Computed values

CrSi in P2_1/c, #14, -3% [100] uniaxial strain, lateral dimensions fixed | r2SCAN meta-GGA (remark: doubtful) | E_strain: 16.23 meV atom⁻¹
BaCu2P2 in P4/nmm, #129, -1.5% isotropic strain within the (001) plane | MACE-MPA-0 (machine-learned potential) | E_strain: 3.255 meV atom⁻¹ | ⟨σ∥⟩ (tension positive): -1.887 GPa
AgCu8 in P-31m, #162, ε_[1-100] = +1%, uniaxial | PET-OMat-S (machine-learned potential) | E_strain: 0.380 meV atom⁻¹ | uniaxial tensile stress (negative in compression): 0.961 GPa
Cd2Hg2Se5Zn in I-4m2, #119, ε_[001] = -1%, uniaxial | PET-OMAD-S (machine-learned potential) | E_strain: 0.223 meV atom⁻¹ | uniaxial tensile stress (negative in compression): -0.258 GPa
Ag13In3 in Amm2, #38, +2% [100] uniaxial strain, lateral dimensions fixed | MACE-MPA-0 (machine-learned potential) | E_strain: 1.981 meV atom⁻¹ | uniaxial tensile stress (negative in compression): 1.648 GPa
Au2GaMg in Fm-3m, #225, +1.6% isotropic strain within the (001) plane | mBEEF (remark: doubtful: the k-mesh, or the interpolation on it, may be too coarse) | E_strain: 1.360 meV atom⁻¹ | ⟨σ∥⟩ (tension positive): 0.438 GPa
TaMnCoAl in F-43m, +0.8% biaxial strain in the (110) plane | GAM | E_strain: 1.928 meV atom⁻¹ | ⟨σ∥⟩ (tension positive): 3.420 GPa
scheelite-type INaO4, -1% isotropic strain within the (001) plane | GGA-PBEsol | E_strain: 0.813 meV atom⁻¹ | ⟨σ∥⟩ (tension positive): -0.670 GPa
B4N2PSb in Cm, #8, -1% isotropic strain within the (100) plane | rev-vdW-DF2 (remark: doubtful) | E_strain: 2.711 meV atom⁻¹
CrNi6Sn in P4/mmm, #123, +2% [001] uniaxial strain, lateral dimensions fixed | PET-OMat-S (machine-learned potential) | E_strain: 3.548 meV atom⁻¹ | uniaxial tensile stress (negative in compression): 4.680 GPa
KO in Cmce, #64, ε_[100] = -0.75%, uniaxial | GGA-PBEsol | E_strain: 0.229 meV atom⁻¹ | uniaxial tensile stress (negative in compression): -0.413 GPa
Cd2Hg2S3Se in Pm, #6, -0.75% isotropic strain within the (010) plane | PET-MAD-S 1.6 (machine-learned potential) | E_strain: 0.677 meV atom⁻¹ | ⟨σ∥⟩ (tension positive): -0.542 GPa
InSH in Pm, +2% uniaxial strain along [001] | PET-MAD-S 1.6+D3(BJ) (machine-learned potential) (remark: doubtful) | E_strain: 1.321 meV atom⁻¹ | uniaxial tensile stress (negative in compression): 0.996 GPa
CCo2 in Pnnm, #58, ε_[100] = -1.5%, uniaxial | r2SCAN meta-GGA | E_strain: 1.434 meV atom⁻¹ | uniaxial tensile stress (negative in compression): -3.391 GPa
Hg2SSe3Zn2 in P3m1, #156, +0.8% isotropic strain within the (0001) plane | PET-MAD-S 1.6 (machine-learned potential) | E_strain: 0.958 meV atom⁻¹ | ⟨σ∥⟩ (tension positive): 0.752 GPa
4H-CSi in P6_3mc, #186, [1-100]–[11-20] shear strain: +3% | MACE-MPA-0 (machine-learned potential) | E_strain: 4.719 meV atom⁻¹ | tangential stress: 4.774 GPa